Calculations on V5Ge3 (I4/mcm, no. 140) with DFT-r2SCAN yield a plasma frequency of 1.12 eV, an rms electron group velocity at E_F of 1.71 ×10⁵ m/s, a ρλ of 73.4 ×10⁻¹⁶ Ω m², a minimum plasma energy ħω_p of 0.93 eV, a largest principal plasma frequency of 1.20 eV and a resistivity scaling figure of merit ρλ for the best axis of 64.4 ×10⁻¹⁶ Ω m².

Calculations on Fe3Cs5O6 (P212121, no. 19) with DFT-r2SCAN yield a T_Curie of 459 K, a magnetic ordering temperature in the mean-field approximation of 1030 K, a paramagnetic Curie temperature θ_p of -981 K, a magnon band width of 165 meV, a magnon stiffness constant D of 768 meV Å² and a micromagnetic exchange constant of 2.9 pJ/m.

With r2SCAN+rVV10, we obtain for PuNa2CsI6 (R3, no. 146) a nearest-neighbour Pu–I distance of 3.11 angstrom, a nearest-neighbour Na–I distance of 3.15 angstrom and a nearest-neighbour Cs–I distance of 3.68 angstrom.

With DFT-r2SCAN, we obtain for SrLa2SnO6 (R-3) an in-plane (ab) electron effective mass of 0.64 m_e and an electron effective mass along the c axis of 0.46 m_e.

Calculations on trifluorosulfonium tetrafluoroborate (Pnma, no. 62) with r2SCAN+rVV10 yield a computed direct gap E_g^dir of 6.06 eV.

With r2SCAN+rVV10, we obtain for SnScAgTe3 (P21/m, no. 11) a zz component of the Ag electric-field-gradient tensor in its principal axis system of 1.27 ×10²¹ V/m², a η of the EFG at Ag of 0.73, a zz component of the Sc electric-field-gradient tensor in its principal axis system of -0.92 ×10²¹ V/m², a η of the EFG at Sc of 0.62, an unsigned quadrupole coupling constant (QCC) of Sc of 4.90 MHz and a maximum scandium nuclear quadrupole resonance (NQR) frequency of 1.01 MHz.

With DFT-r2SCAN, we obtain for Al8TiZr3 (R3m, no. 160) an interband ε_2 at 0.5 eV of 62, an interband ε_2 at 0.75 eV of 45, an interband ε_2 at 1 eV of 34, an interband ε_2 at 1.25 eV of 32, an interband ε_2 at 1.5 eV of 32 and an interband ε_2 at 2 eV of 26.

With DFT-r2SCAN, we obtain for AgPt2Ge4 (C2/m, no. 12) a hyperbolic bandwidth of 0.00 eV and an avg. Im ε_inter for λ from 800 to 2500 nm of 44.